First-principles data

compound & symmetry & theory & min. optical phonon freq. at Γ (imag. as negative) [cm⁻¹] \\
\hline
triclinic Ag$_{2}$Zn$_{2}$In$_{2}$TeSe$_{5}$ & No. 1 & DFT-PBEsol & 33.01 \\